Calculated properties

* InAlP2 (P-4m2): PBEsol elastic stiffness c33 106.9 GPa, elastic stiffness c44 49.61 GPa, Poisson's ratio (Voigt–Reuss–Hill average) 0.287, Vickers hardness (empirical model) 5.730 GPa, longitudinal sound speed in the polycrystalline material 5.845 km s⁻¹, isotropic aggregate V_S 3.195 km s⁻¹
* rock salt cesium hydride (Fm-3m, #225): PET-OMAD-S (machine-learned potential) bulk elastic modulus 9 GPa [lab value: bulk modulus 8 GPa (NaCl structure)]